Computed values

PrOs2B2 in Fddd by DFT-PBE → mass per unit volume 11.74 g/cm3, E_hull (compound itself excluded from the hull) -72 meV atom⁻¹, density of states at the Fermi energy 0.40 per eV per atom
BaCrPa2N5 in Immm by DFT-r2SCAN → mass per unit volume 9.33 g/cm3, E_hull (compound itself excluded from the hull) -32 meV atom⁻¹, E_coh per atom 6.27 eV per atom
La(CN2)Cl in P21/m by r2SCAN+rVV10 → mass per unit volume 4.49 g/cm3, E_hull (compound itself excluded from the hull) -65 meV atom⁻¹, E_coh per atom 6.10 eV per atom
Heusler Ru2HfSn in Fm-3m by DFT-PBE → mass per unit volume 12.37 g/cm3, E_hull (compound itself excluded from the hull) -138 meV atom⁻¹, E_coh per atom 6.36 eV per atom, density of states at the Fermi energy 0.06 per eV per atom
Cr3P in Pm-3n by DFT-PBE → mass per unit volume 7.01 g/cm3, E_hull (compound itself excluded from the hull) -49 meV atom⁻¹, E_coh per atom 4.31 eV per atom, density of states at the Fermi energy 0.73 per eV per atom; vs experimental value: Cr3P (I-4): density 6.51 g/cm³ (X-ray)
Tl2CrO4 in C2/m by DFT-PBE → mass per unit volume 6.28 g/cm3, E_hull (compound itself excluded from the hull) -111 meV atom⁻¹, E_coh per atom 4.43 eV per atom; vs experimental value: Tl2CrO4 (Pnma): density 6.94 g/cm³
ZrVSe2 in P21/m by DFT-r2SCAN → mass per unit volume 6.42 g/cm3, E_hull (compound itself excluded from the hull) 84 meV atom⁻¹, E_coh per atom 5.08 eV per atom, density of states at the Fermi energy 0.19 per eV per atom
Ca3MgSe4 in P4/mmm by r2SCAN+rVV10 → mass per unit volume 3.90 g/cm3, E_hull (compound itself excluded from the hull) 34 meV atom⁻¹, E_coh per atom 4.49 eV per atom
TiMoGe in Pnma by DFT-r2SCAN → mass per unit volume 7.60 g/cm3, E_coh per atom 5.24 eV per atom, density of states at the Fermi energy 0.45 per eV per atom
Bi in P-3m1 by DFT-r2SCAN → mass per unit volume 8.63 g/cm3, E_coh per atom 2.24 eV per atom, density of states at the Fermi energy 0.125 per eV per atom; vs experimental value: Bi (R-3m): cohesive energy 2.17 eV per atom (heat of sublimation); Bi (rhombohedral, R-3m): density 9.78 g/cm³ (293 K)
NiTc2O5 in Cc by r2SCAN+U → mass per unit volume 6.35 g/cm3
K3MgNi2F9 in P4/mmm by r2SCAN+U → mass per unit volume 3.71 g/cm3, E_hull (compound itself excluded from the hull) 1 meV atom⁻¹
(NO2)CoNF4 in P-1 by r2SCAN+U+rVV10 → mass per unit volume 2.77 g/cm3, E_hull (compound itself excluded from the hull) -9 meV atom⁻¹
MnO in Pmmn by r2SCAN+U → mass per unit volume 4.16 g/cm3, E_hull (compound itself excluded from the hull) 89 meV atom⁻¹; vs experimental value: MnO (Fm-3m): density 5.39 g/cm³ (single crystal, 298 K)
In3GaS4 in P-6m2 by DFT-r2SCAN → mass per unit volume 4.29 g/cm3, E_coh per atom 3.43 eV per atom
Mn4NF5 in Cmmm by r2SCAN+U → mass per unit volume 4.27 g/cm3
CaP in P-62m by DFT-PBE → mass per unit volume 2.44 g/cm3, E_hull (compound itself excluded from the hull) -36 meV atom⁻¹, E_coh per atom 3.81 eV per atom
NiMnI2 in R3m by r2SCAN+rVV10 → mass per unit volume 5.96 g/cm3, E_hull (compound itself excluded from the hull) 290 meV atom⁻¹, E_coh per atom 3.14 eV per atom
LiMgFeF6 in Cmm2 by r2SCAN+U → mass per unit volume 3.41 g/cm3, E_hull (compound itself excluded from the hull) 25 meV atom⁻¹
Sr2BiH in P4/nmm by r2SCAN+rVV10 → mass per unit volume 5.76 g/cm3, E_coh per atom 3.20 eV per atom
Li5GaS4 in P21/m by DFT-r2SCAN → mass per unit volume 2.30 g/cm3, E_hull (compound itself excluded from the hull) 15 meV atom⁻¹, E_coh per atom 3.62 eV per atom
Li6CuFe2O10 in P-1 by r2SCAN+U → mass per unit volume 3.76 g/cm3, E_hull (compound itself excluded from the hull) 86 meV atom⁻¹, density of states at the Fermi energy 0.27 per eV per atom
AuGaTe2 in Ibam by r2SCAN+rVV10 → mass per unit volume 7.57 g/cm3, E_hull (compound itself excluded from the hull) 2 meV atom⁻¹, E_coh per atom 3.22 eV per atom
BaPdTe in P213 by DFT-r2SCAN → mass per unit volume 6.66 g/cm3, E_hull (compound itself excluded from the hull) 215 meV atom⁻¹, E_coh per atom 4.00 eV per atom